- Ga2PtIrLa in No. 129: r²SCAN unscreened plasma frequency 3.95 eV, square root of the mean-square Fermi velocity 4.90 ×10⁵ m/s, resistivity–mean free path product (ρλ) 16.6 ×10⁻¹⁶ Ω m², ħω_p,min 3.28 eV, ħω_p (max) 4.25 eV, ρλ along the most favorable axis 14.2 ×10⁻¹⁶ Ω m²
- ErPdGa in Pnma: r²SCAN unscreened plasma frequency 4.10 eV, square root of the mean-square Fermi velocity 4.93 ×10⁵ m/s, resistivity–mean free path product (ρλ) 15.0 ×10⁻¹⁶ Ω m², ħω_p,min 3.28 eV, ħω_p (max) 4.51 eV, ρλ along the most favorable axis 12.2 ×10⁻¹⁶ Ω m²
- Co2Zr6Sc in No. 71: r²SCAN unscreened plasma frequency 1.72 eV, square root of the mean-square Fermi velocity 1.37 ×10⁵ m/s, resistivity–mean free path product (ρλ) 25.0 ×10⁻¹⁶ Ω m², ħω_p,min 1.71 eV, ħω_p (max) 1.73 eV, ρλ along the most favorable axis 24.6 ×10⁻¹⁶ Ω m²
- ZnPdSr2N in No. 11: r²SCAN unscreened plasma frequency 3.30 eV, square root of the mean-square Fermi velocity 4.64 ×10⁵ m/s, resistivity–mean free path product (ρλ) 25.4 ×10⁻¹⁶ Ω m², ħω_p,min 1.63 eV, ħω_p (max) 4.98 eV, ρλ along the most favorable axis 14.1 ×10⁻¹⁶ Ω m²